Calculated properties

In3 cluster adsorbed on the bare TiN(111) surface with Ti termination, lowest-lying isomer found, unreacted with the support
functional: r²SCAN+rVV10
remark: this method missed its lab check; the program warned about an electronic state; the slab's magnetism may be an artefact
energy required to detach a single atom from the cluster onto the bare surface as an isolated adatom: 0.41 eV

6-atom tin cluster on the (111) surface of silicon, each top Si atom capped by one H, lowest-lying isomer found, unreacted with the support
functional: DFT-PBEsol
remark: the same calculation in r2SCAN+rVV10 missed its lab check; rests on an intact structure that is metastable against reacting with the surface; a cluster changed between flat and heaped in this method; the flat form isn't level
energy required to detach a single atom from the cluster onto the bare surface as an isolated adatom: 2.83 eV
E_frag (4 + 2 atoms, fragments adsorbed): 3.53 eV
E_frag (3 + 3 atoms, fragments adsorbed): 3.76 eV

Al_5 cluster on low-cristobalite SiO₂(101) with 4.9 single silanol groups per square nanometre, lowest-lying isomer found, unreacted with the support
functional: DFT-PBEsol
remark: the same calculation in r2SCAN+rVV10 missed its lab check; may include a change of the surface itself; rests on an intact structure that is metastable against reacting with the surface
energy required to detach a single atom from the cluster onto the bare surface as an isolated adatom: 2.08 eV

cluster of 6 Ru atoms on Ti(0001), lowest-lying isomer found, unreacted with the support
functional: r²SCAN+rVV10
remark: this method missed its lab check; a larger cell may hold a lower, longer shape; the slab's magnetism may be an artefact
energy required to detach a single atom from the cluster onto the bare surface as an isolated adatom: 0.40 eV